Computed values

## AlAs2In2P (010) surface in Cm, 8.2 Å slab
HSE06@PBE results
calculated band gap: 1.93 eV

## AgAu (010) surface in Pmmn, 12.1 Å slab
SevenNet-0 (machine-learned potential) results
surface energy: 0.86 J/m²